DFT results

[r²SCAN-D4//PBE0-D3(BJ)] the gas-phase reaction Ru(Me-amd)2(CO)2 + NH3 → Ru(NH2)(Me-amd)(CO)2 + HMe-amd, Me-amd: N,N'-dimethylacetamidinato (remark: not checked against measurements): reaction enthalpy at 298 K = 111.3 kJ/mol
[r²SCAN+rVV10] monolayer H-WTe2 on a polar monolayer of α-In2Se3, 2×2 on √3×√3 cells, rotated by 30°, the polar layer strained to fit, the polar layer's dipole towards H-WTe2, which lies on its fourfold side (remark: not checked against measurements): valence band maximum relative to the vacuum above (at K in the supercell's folded zone) = -4.884 eV, share of the valence band maximum on layer 1 from the bottom = 0.00 %, share of the valence band maximum on layer 2 from the bottom = 100 %, conduction band minimum relative to the vacuum above (at Γ in the supercell's folded zone) = -4.146 eV, share of the conduction band minimum on layer 1 from the bottom = 90 %, share of the conduction band minimum on layer 2 from the bottom = 10 %
[LAK with a full core hole on r²SCAN geometries] non-crystalline In2O3, O atom (neighbours In at 2.04 Å (which has 5 O), In at 2.06 Å (6 O), In at 2.09 Å (5 O)), defect-free, melt-quenched sample 2, broadened by 1 eV, energy scale aligned to the experimental peak of ZnO (remark: not checked against measurements; a learned potential made the glass): peak cross-section of the O K-edge absorption (1st of 2 peaks) = 0.97 Mb, peak cross-section of the O K-edge absorption (2nd of 2 peaks) = 0.88 Mb
[transition-state theory on rev-vdW-DF2//r²SCAN+rVV10] bare (110) face of tungsten, reaction Et2S → C4H9S* + H* (by C-H scission; Et2S = diethyl sulfide), in-plane cell area 1.13 nm², pressure of the gas 10 Pa (remark: this method missed its lab check on sticking probabilities): log10 of the net rate per site in s⁻¹, ignoring competing reactions (150 °C) = 4.4, log10 of the net rate per site in s⁻¹, ignoring competing reactions (250 °C) = 4.4, log10 of the net rate per site in s⁻¹, ignoring competing reactions (350 °C) = 4.3, log10 of the net rate per site in s⁻¹, ignoring competing reactions (450 °C) = 4.3
[LAK on r²SCAN geometries] amorphous In-Ga-Zn oxide (In:Ga:Zn = 1:1:2), O atom (bonded to 1 In, 1 Ga and 1 Zn at 1.82 to 2.29 Å), defect-free, quenched sample 4 (remark: such values missed their lab check; a learned potential made the glass): quadrupole coupling C_Q of ¹⁷O = 5.04 MHz
[rev-vdW-DF2] AlMe2Cl adsorbed on bare C54-TiSi2(001), coverage 0.64 per nm², intact (remark: not checked against measurements; the thin slab distorts; counts from the monomer, though the vapour can be largely dimers; the surface is metastable, as it has a lower form; at best metastable, as a reacted form is lower in r2SCAN+rVV10): adsorption energy (negative if bound) = -2.06 eV
[r²SCAN on r²SCAN+rVV10 geometries] adsorbate-free Ir (111) facet, Al atom (bonded to 3 Cl, and to Ir of the surface) of intact adsorbed AlCl3, surface coverage 0.98 nm⁻²: Bader charge of Al (ground state) = 2.29 e, Bader charge of Al (with the core hole, counting its charge) = 1.93 e, adsorbate's gain of Bader electrons with the core hole (which overstates the charge transfer) = 1.11
[HSE06 at r²SCAN's lattice] wurtzite AlN (space group P63mc), interstitial C, charge +4, C3v symmetry, local vibrational mode: the 2nd highest of 2, mostly of atoms other than the defect's C: harmonic wavenumber = 1000 cm-1
[r2SCAN] the Σ51 (117)[1-10] symmetric tilt grain boundary in rock-salt ZrN (remark: not checked against measurements): work of separation to the crystal's plain, relaxed faces = 1.53 J/m², work of cleaving the perfect crystal on the boundary's planes = 3.80 J/m²
[rev-vdW-DF2//r²SCAN+rVV10] amorphous Si3N4 with 4.3 NH2 and 4.3 NH per 100 Å² of surface, reaction benzaldehyde → C7H6O* (in which the surface's Si-N bond parts), supercell area of 1.16 nm² (remark: r2SCAN+rVV10 missed its lab check on barriers; its edge-sharing tetrahedra may be unusually reactive; one patch of a glass that a learned potential made; the slab has a lower form): activation barrier (from the adsorbed state) = 1.11 eV, transition-state energy (relative to the separated reactants) = 0.38 eV
[PBEsol + Boltzmann transport with a constant mean free path] MAX-phase niobium gallium carbide, after r2SCAN structural relaxation (remark: the same calculation in r2SCAN missed its lab check; so anisotropic that a polycrystal's value can lie far from the mean): apparent carrier density from the size of the mean Hall coefficient at 295 K = 9.22 ×10²² cm⁻³, Hall mobility at 295 K per nm of mean free path = 0.511 cm²/(V s)
[HSE06] zinc-blende aluminum arsenide (space group F-43m), C_As–V_As, most stable geometry for each charge state (remark: it may have changed its form; not checked against measurements): change in formation energy at -2% biaxial strain in the (001) plane in the most favourable orientation (charge 0) = -536 meV, change in formation energy at -1% strain under uniaxial stress along [110] in the most favourable orientation (charge 0) = -156 meV